Calculated properties

Calculations on La4Ni3Ge in Pmm2 with DFT (r2SCAN) yield a mean Bader atomic volume of lanthanum of 24.9 Å3, a mean Bader atomic volume of nickel of 20.8 Å3 and a mean Bader atomic volume of germanium of 26.8 Å3.
With DFT (r2SCAN), we obtain for aragonite CaCO$_3$ a mean Bader atomic volume of calcium of 11.8 Å3, a mean Bader atomic volume of carbon of 2.7 Å3 and a mean Bader atomic volume of oxygen of 13.9 Å3.